Calculated properties

Ga$_{\mathrm{Al}}$ in antiperovskite Y$_{3}$AlC (substitution level 1/8) was studied in HSE06 hybrid DFT, where its calculated E$_{gap}$ (HOMO-LUMO) equals 0.000 eV. TaAg3Pt (space group Cm) was studied in DFT (PBEsol), where its DOS near E$_{F}$ (about ±0.4 eV) equals 0.417 states/eV per atom, its isotropic shear modulus μ (Hill approximation) equals 61.69 GPa, its Hill Young's modulus E$_{H}$ equals 165.3 GPa, its highest Γ-point phonon frequency of the simulation cell equals 198.1 cm-1, its polycrystalline Poisson's ratio ν (Hill average) equals 0.339 and its longitudinal sound speed in the polycrystalline material equals 4.217 km s⁻¹. Neutral Mg$_{\mathrm{Sn}}$ in MgLaSn (space group No. 129) (24-atom supercell, elemental reference states) was studied in HSE06 hybrid DFT (remark: doubtful: it includes the strain energy of another functional's geometry), where its ΔE$_{f}$ equals 2.12 eV. a Co$_{4}$Pt$_{3}$(100) slab (space group No. 139) (film thickness 4.0 Å) was studied in r2SCAN meta-GGA, where its DOS near E$_{F}$ (about ±0.2 eV) equals 0.809 states/eV per atom, its DOS spin polarization near E$_{F}$ equals -61.25 % and its highest spin magnetic moment among all atomic sites equals 2.181 μB. Within DFT (PBEsol), Ti$_{4}$Ir$_{3}$ (space group No. 176) is found to have a DOS near E$_{F}$ (about ±0.4 eV) of 0.688 states/eV per atom. MgScPt (space group P-62m) was studied in r2SCAN meta-GGA, where its cell volume per atom equals 18.9 A^3/atom. a SrSbAsO$_{6}$(11$\bar{2}$0) slab (space group No. 149) (film thickness 10.2 Å) was studied in HSE06 hybrid DFT, where its electron affinity χ equals 4.03 eV. a Ga$_{2}$Al$_{3}$(10$\bar{1}$1) slab (space group No. 166) (film thickness 7.5 Å) was studied in HISS (remark: doubtful), where its DOS near E$_{F}$ (about ±0.2 eV) equals 0.260 states/eV per atom.